Simulation summary

| crystal | space group | functional | result |
|---|---|---|---|
| La$_{8}$O$_{8}$Te$_{3}$Se | P4/mmm, No. 123 | r2SCAN shifted to the HSE06 gap | n$_{o}$(589 nm) 2.65; real part of the refractive index for E ∥ c at 589 nm 2.45 |
| CuAs$_{2}$O$_{6}$ | C2/c, No. 15 | r2SCAN shifted to the HSE06 gap | principal index of refraction at λ = 589 nm with vibration direction 5° from c 1.76; refractive index n$_{b}$ at 589 nm 1.83; refractive index (589 nm, nearly ⊥ bc plane) 1.84 |